With HSE06, we obtain for a Cl_Te center in CuAlSeTe [Cc] (1-in-8 replacement) (remark: doubtful: it includes the strain energy of another functional's geometry) a substitutional energy of 1.30 eV.
With r²SCAN+rVV10, we obtain for a Sb_S center (next to 4 Zn) in Mg3Zn4S2Se5 [R3m] (1-in-6 replacement) (remark: doubtful: it includes the strain energy of another functional's geometry) a substitutional energy of 2.90 eV.
With PBEsol, we obtain for P substituting for Te (3-fold site) in Fe3Te4 [R-3] (1 in 16) a substitutional energy of 0.18 eV.
With PBEsol, we obtain for an In_Ga center in Y2Co4GaGe3 [P-4m2] (1-in-4 replacement) a substitutional energy of 1.11 eV.
With r²SCAN+D3(BJ)-ATM, we obtain for a Ge_As center in Pd5CuAs [P4/mmm] (1-in-4 replacement) a substitutional energy of -0.01 eV.
Calculations on a Pb_In center (next to 1 As and 3 Sb) in InAlAsSb [P3m1] (1-in-8 replacement) with PBEsol yield a substitutional energy of 1.02 eV.
With PBEsol, we obtain for a Se_Sb center (site 3 of 5) in In2Ga4AsSb5 [P3m1] (1-in-15 replacement) (remark: doubtful) a substitutional energy of -0.66 eV.
Calculations on a Si_Al center (3-fold site) in RhAl3 [P63/mmc] (1-in-24 replacement) with PET-OMat-S (machine-learned potential) yield a substitutional energy of 0.77 eV.
With HSE06, we obtain for Cs substituting for K in KNaRu2O6 [C2/c] (1 in 4) (remark: not the ground state; doubtful: two programs disagree under PBEsol) a substitutional energy of 0.27 eV.
Calculations on a Bi_Zn center (site 2 of 2) in wurtzite-derived Zn3WN4 (1-in-12 replacement) with r²SCAN yield a substitutional energy of 4.07 eV.
With HSE06, we obtain for C substituting for N in LaPdGeN [P4/nmm] (1 in 8) (remark: doubtful: it includes the strain energy of another functional's geometry) a substitutional energy of 2.01 eV.
Calculations on a Bi_Ti center in n = 2 Ruddlesden–Popper Sr3Ti2O7 (1-in-8 replacement) with r²SCAN yield a substitutional energy of 9.24 eV.
With r²SCAN, we obtain for an As_S center in NpOS [P4/nmm] (1-in-8 replacement) (remark: doubtful: the cells may be in different spin or electronic states, so their differences needn't come from the stated change) a substitutional energy of 1.19 eV.
Calculations on a P_S center in K2WO3S [P-1] (1-in-4 replacement) with HSE06 yield a substitutional energy of 2.94 eV.
With r²SCAN, we obtain for a Cd_In center in Y2Sc3InN6 [Pmmm] (1-in-4 replacement) a substitutional energy of 1.27 eV.
Calculations on a Hg_Ga center (next to 2 Al and 3 Ga) in LaGa6Al [P4/mmm] (1-in-24 replacement) with WC (remark: doubtful: it includes the strain energy of another functional's geometry) yield a substitutional energy of -0.62 eV.